First-principles data

[PBEsol + Kubo-Greenwood] cubic cobalt monosilicide [P2₁3, no. 198], O atoms dispersed at random in the lattice interstices, concentration of 6.2 per 100 lattice sites, magnetic moments initialized parallel, no lattice vibrations, isotropic average (remark: not checked against measurements; unreliable and perhaps mostly an artifact, as the method gives even the perfect crystal a sizable resistivity; the host has few or slow carriers, so it may be off severalfold): residual resistivity of one spin channel alone (spin parallel to the starting moments) = 860 μΩ cm, residual resistivity of one spin channel alone (spin antiparallel to the starting moments) = 890 μΩ cm
[LDA + Kubo-Greenwood on PBEsol geometries] tetragonal molybdenum disilicide [I4/mmm, no. 139], disorder due to antisite defects, Bragg–Williams S = 0.50 (1 perfect order, 0 complete disorder), ferromagnetic initial moments, no thermal vibrations, orientationally averaged (remark: not checked against measurements; the true value may be far higher, owing to localization; the host has few or slow carriers, so it may be off severalfold; run without spin, though such a defect may be magnetic; the lattice partly rebuilt itself on relaxing; a cell changed shape, which a film might not allow; relaxed without spin): residual resistivity of one spin channel alone (spin parallel to the starting moments) = 560 μΩ cm, residual resistivity of one spin channel alone (spin antiparallel to the starting moments) = 560 μΩ cm